DFT results

r²SCAN on HSE06 geometries run on Si-I, Au in an interstitial position, charge 0, spin 1/2, about Td symmetry, nucleus: Si with 4 Si at 2.35 to 2.36 Å, 9.74 Å from the atom with the most spin, mean of 12 alike (remark: this charge is never the stable one; probably depends on the cell's size; the isotropic part lacks core polarization) finished: ²⁹Si isotropic hyperfine coupling constant = -3.59 MHz, ²⁹Si dipolar hyperfine coupling T (A∥ = a_iso + 2T) = -0.33 MHz
HSE06 run on O interstitial in amorphous InGaZnO4 (cooling rate 270 K/ps), peroxide site, bond lengths at q = 0: O(1)–Ga 1.95 Å, O(1)–Zn 2.02 Å, O(2)–Zn 1.95 Å, O(2)–In 2.15 Å (remark: a learned potential made the glass; not checked against measurements, and a related check on crystals missed; the RPA puts such levels lower in energy; one site in one model) finished: (2-/0) CTL below the CBM = 0.99 eV
r2SCAN run on Sc_Al at the Σ5 (210)[001] STGB in L1₂ Al3Sc, aluminum site, 3.9 Å from the GB plane, single antisite in a boundary cell of 1.12 nm² (remark: not checked against measurements) finished: ΔE_seg from a substitutional site in bulk Al3Sc (negative = attractive) = -0.32 eV
optB88-vdW//rev-vdW-DF2 run on reaction Cu(CF3C(O)CC(CF3)O)(hfac)* → Cu(hfac)* + CF3C(O)CC(CF3)O* on Al-terminated θ-CuAl2(001), hfac: hexafluoroacetylacetonate (remark: this method puts whole depositions too far uphill) finished: reaction energy relative to isolated adsorbed species, without coadsorbate interactions = -0.99 eV
harmonic transition-state theory on rev-vdW-DF2 run on surface reaction CH3C(O)CHC(CH2)O* + O* ⟶ CH2C(O)CHC(CH2)O* + OH* on the Ru(0001) slab (remark: this method missed its lab check on barriers; the barrier may be too low, as DFT didn't follow the whole path) finished: log10 of the forward reaction rate per site in s⁻¹ at unit coverages and 200 °C = 0.9, log10 of the forward reaction rate per site in s⁻¹ at unit coverages and 300 °C = 3.0, log10 of the forward reaction rate per site in s⁻¹ at unit coverages and 400 °C = 4.4, log10 of the backward rate constant in site⁻¹ s⁻¹ at 300 °C and unit coverages = 4.2
ωB97X-D3(BJ) run on gaseous GaMe3(OMe2)⁺, doublet, cation of: (dimethyl ether)trimethylgallium finished: zero-point energy E_ZP = 5.136 eV
scalar-relativistic r²SCAN run on two-atom system of uncharged Cr and La in free space, zero of energy at infinitely separated atoms, lowest electronic state obtained (remark: not checked against measurements; r2SCAN's free La atom has a configuration that isn't the lowest in CCSD(T)) finished: pair interaction energy at an interatomic distance of 1 Å = 142.9 eV, pair interaction energy at an interatomic distance of 1.1 Å = 88.53 eV, pair interaction energy at an interatomic distance of 1.2 Å = 55.53 eV, pair interaction energy at an interatomic distance of 1.3 Å = 33.99 eV, pair interaction energy at an interatomic distance of 1.4 Å = 20.38 eV, pair interaction energy at an interatomic distance of 1.5 Å = 11.75 eV
r²SCAN+rVV10 run on initially bare Pd(110), after adsorbing 4.7 Cl per nm², removal of one surface atom as Pd(g), 0.86 nm² cell (remark: not checked against measurements; an upper bound; its electronic state is in doubt; r2SCAN+rVV10's magnetism here may be an artefact) finished: ΔE_removal at the most favorable site found, with any ligands drawn from the surface = 4.77 eV
HSE06 (as a correction to r²SCAN forces) run on α-Al2O3 finished: length of lattice vector a = 4.751 angstrom, lattice parameter c = 12.973 angstrom [expt.: a = 4.758 Å (sapphire)]
r²SCAN on r²SCAN+rVV10 geometries run on O(2×1)/Mo(110) with threefold-hollow adsorption at θ_O = 0.5, surface Mo atom (bonded to 2 O and 10 Mo, and to C of the adsorbate; 1.2 Å below the adsorbate-free surface's top heavy atom; one of 2 alike) beside reacted Mo(CO)6 (split into C5MoO5 (on Mo and O) and CO (on Mo)), at a coverage of 0.89/nm² (remark: other products may be lower) finished: ground-state q_Bader(Mo) = 0.70 e, Q_Bader of Mo (final state, incl. core-hole charge) = 0.23 e
r2SCAN run on amorphous 5:1:6 indium-gallium-zinc oxide, O atom (bonded to 1 Ga and 2 Zn; 3.29 Å from the defect) at interstitial H (charge +1; as a hydroxyl; nearest metals Zn at 2.4 Å, Zn at 2.5 Å, In at 2.5 Å, Zn at 2.5 Å and Ga at 2.6 Å) (remark: not checked against measurements; a learned potential made the glass; without the cell's charged background, about 0.2 eV higher per unit of positive charge; with the core hole its sign may differ) finished: initial-state O 1s core-level shift (CLS) from the mean O binding energy in the defect-free film = -0.08 eV, initial-state contribution to the O 1s binding energy shift, referenced to the same atom with no defect present = 0.01 eV
BEEF-vdW on rev-vdW-DF2 geometries run on bare Cu(111), ordered monolayer of the thiol C12H10S (R-SH → RS* + ½ H2, R = biphenyl-4-yl), 4.55 molecules per nm², 2 per cell (remark: this kind of calculation missed its lab check; without the metal adatoms that real thiolates bind; such changes were mostly too negative) finished: overlayer-induced change in work function ΔW = -1.22 eV
PBE0-D3(BJ)/SMD//B3LYP-D4 run on the aqueous cleavage of the Si-O bond of Si(OH)2(O⁻)-OSiH3 (a cluster model of SiO2 in an alkali) by F⁻, 3 further explicit waters, etchant at 1 mol/L, associative path (remark: this method missed its lab check; continuum solvation is poor at so high a charge) finished: largest free energy barrier at 25 °C measured from the reactants or any preceding minimum = 60.3 kJ mol⁻¹, common logarithm of the transition-state theory (TST) rate per bond per second in 1 molar etchant at 25 °C = 2.2
r²SCAN ΔSCF on r²SCAN+rVV10 geometries run on gaseous ethylene glycol, O atom (bonded to H and C; O-C 1.42 Å), isolated gas-phase molecule finished: O 1s photoelectron peak position on a vacuum-referenced binding-energy scale calibrated with one experimental line = 538.63 eV, XPS chemical shift of O 1s vs. O bonded to 2 H in H2O(g) = -1.27 eV, initial-state term of ΔE_B(O 1s) relative to O attached to 2 H in H2O gas = -0.28 eV, final-state contribution to the O 1s core-level shift relative to O bonded to 2 H in gas-phase H2O = -0.99 eV
scalar-relativistic r²SCAN run on two-atom system of uncharged Si and Ir in free space, positive sign corresponds to δ+ on Ir, lowest electronic state obtained finished: dipole moment at a separation of 1.2 Å = -1.52 D, dipole moment at a separation of 1.3 Å = -1.33 D, dipole moment at a separation of 1.4 Å = -0.99 D, dipole moment at a separation of 1.5 Å = -0.61 D, dipole moment at a separation of 1.6 Å = -0.25 D, dipole moment at a separation of 1.8 Å = -0.06 D
harmonic transition-state theory on RPBE//rev-vdW-DF2 run on reaction Ti(cyclo[CCHCHCHCH])(CH3)2(Cp)* → Ti(CH3)2(Cp)* + cyclo[CCHCHCHCH]* on Si-terminated C54-TiSi2(111) (remark: the surface itself rearranges; the path may rise further; only an estimate, as no saddle converged) finished: log10 of the backward rate constant in site⁻¹ s⁻¹ at 300 °C and unit coverages = 9.2
optB88-vdW//r²SCAN+rVV10 run on a-Si3N4 with an areal density of 4.3 per nm² for NH2 and 4.3 per nm² for NH, reaction N-H* + MoO2(acac)2 → N-MoO2(acac)* + Hacac (MoO2(acac)2 = bis(acetylacetonato)dioxomolybdenum), 2.33 nm² supercell (remark: not checked against measurements; its edge-sharing tetrahedra may be unusually reactive; one patch of a glass that a learned potential made; the slab has a lower form) finished: reaction energy to the adsorbed products, relative to the separated reactants = -1.00 eV, overall reaction energy, separated reactants to separated products = -0.16 eV, desorption energy E_des of the gas-phase product = 0.84 eV
HSE06 (partly with r²SCAN force constants) + T-matrix and Boltzmann transport run on C in Fd-3m, interstitial Ti, neutral, 1e20 defects/cm³ (remark: the same calculation in r2SCAN missed its lab check; from a small supercell, whose images affect the defect strongly) finished: mean phonon-defect scattering rate τ⁻¹ at 4 THz from the force-constant perturbation V_K alone = 0.43 ns⁻¹, mean phonon-defect scattering rate τ⁻¹ at 6 THz from the force-constant perturbation V_K alone = 2.3 ns⁻¹, mean phonon-defect scattering rate τ⁻¹ at 8 THz from the force-constant perturbation V_K alone = 8.2 ns⁻¹, mean phonon-defect scattering rate τ⁻¹ at 12 THz from the force-constant perturbation V_K alone = 62 ns⁻¹, mean phonon-defect scattering rate τ⁻¹ at 16 THz from the force-constant perturbation V_K alone = 240 ns⁻¹, mean phonon-defect scattering rate τ⁻¹ at 24 THz from the force-constant perturbation V_K alone = 230 ns⁻¹
ωB97M-V without VV10//ωB97X-D3(BJ) run on gaseous GeHEt, name: ethylhydridogermanium (remark: not checked against measurements) finished: isotropic static electronic polarizability = 9.37 Å3
dielectric-dependent r²SCAN hybrid on r²SCAN geometries run on GaN in P63mc, Si on Ga's site at the threading mixed (a+c) dislocation, Burgers vector 1/3⟨11-23⟩, line along [0001], glide plane (1-100), lowest core structure found, one defect per 10.4 Å of line (remark: the same calculation in r2SCAN missed its lab check in Si; the core shifts or is rebuilt, so it depends on the defects' spacing; may not be converged with the cell's size) finished: defect–dislocation interaction energy at defect charge q = +1, with attraction counted as positive = 1.17 eV
ωB97M-V/SMD//B3LYP-D4 run on breaking of the germanium-germanium bond in Ge(GeH3)F2-GeH3 (a molecular model of germanium) by the HF2⁻ ion in water, microsolvated by 3 extra waters, 1 mol/L etchant, associative route (remark: this method missed its lab check) finished: reactant-complex free energy at 25 °C, referenced to the free reactants = 16.0 kJ mol⁻¹, ΔG for forming the first intermediate, an adduct, from the separate reactants at 25 °C = 15.4 kJ mol⁻¹, ΔG of the second intermediate vs. separated reactants (bond broken, new group bound to the center, 25 °C) = 115.0 kJ mol⁻¹, free energy of the third transition state (2 hydrogen transfers) relative to the isolated reactants at 25 °C = 117.0 kJ mol⁻¹, G_rel of the product complex (25 °C, reference: infinitely separated reactants) = -12.6 kJ mol⁻¹
ωB97X-D3(BJ) run on reactant complex of the gas-phase protolysis WH2Cp2 + CH3OH → WH2(CH3O)Cp + CpH, calculated as a singlet finished: entropy difference ΔS vs. free reactants (298 K, 1 bar) = -131.3 J/(mol K), total Hirshfeld charge of the reactant 1 fragment = 0.08 e
ωB97M-V//r²SCAN+rVV10 run on amorphous SiO2 with 4.1 OH per nm², reaction O-[C3H9Si]* + RuCp2 → O-Ru(C5H5)* + [C3H9Si]C5H5 (RuCp2 = bis(cyclopentadienyl)ruthenium) at a full inhibitor layer of (dimethylamino)trimethylsilane (bound by SiMe3(NMe2) + H* → SiC3H9* + C2H7N; 2.8 per nm²), less one molecule per cell,, 1.45 nm² cell (remark: not checked against measurements; a higher saddle may lie on the way; an unconfirmed saddle; one patch of a glass that a learned potential made; the slab has a lower form) finished: energy of the transition state with respect to the separated reactants = 3.39 eV, activation energy E_a referenced to the adsorbed state = 4.16 eV
HSE06 run on 3C-SiC in F-43m, vacancy of C next to a vacancy of Si, in its lowest form at each charge (remark: not checked against measurements) finished: ΔE^f (q = 0, hydrostatic, ΔV/V_0 = -1.5%) = -44 meV, ΔE^f (q = 0, hydrostatic, ΔV/V_0 = +1.5%) = 21 meV, E_f(ε) − E_f(0) for charge state q = 0, biaxial strain ε = -2% in the (001) plane, most favorable orientation = -169 meV, E_f(ε) − E_f(0) for charge state q = 0, biaxial strain ε = +2% in the (001) plane, most favorable orientation = -38 meV, change in defect formation energy at -1% strain under uniaxial stress along [110] for charge state 0, most favorable orientation = -70 meV, change in defect formation energy at +1% strain under uniaxial stress along [110] for charge state 0, most favorable orientation = -28 meV